Calculated properties

We ran r2SCAN+rVV10 on stannite Ag2CdGeSe4 (I-42m) and found that its theoretical density is 5.72 g cm⁻³, its decomposition energy (negative if stable) is 21 meV atom⁻¹ and its crystal binding energy relative to isolated atoms is 3.15 eV atom⁻¹.
When Ti2Ge (P-62m) is calculated with r2SCAN+rVV10, the theoretical density is 5.78 g cm⁻³, the decomposition energy (negative if stable) is -4 meV atom⁻¹, the crystal binding energy relative to isolated atoms is 5.32 eV atom⁻¹ and the total DOS at the Fermi energy is 0.53 per eV per atom.
When ScHf2Sb (No. 63) is calculated with DFT (r2SCAN), the theoretical density is 9.46 g cm⁻³, the decomposition energy (negative if stable) is -36 meV atom⁻¹ and the total DOS at the Fermi energy is 0.752 per eV per atom.
When ZrPd2P2 (I4/mmm) is calculated with DFT (r2SCAN), the theoretical density is 7.89 g cm⁻³, the decomposition energy (negative if stable) is 237 meV atom⁻¹, the crystal binding energy relative to isolated atoms is 4.82 eV atom⁻¹ and the total DOS at the Fermi energy is 0.42 per eV per atom.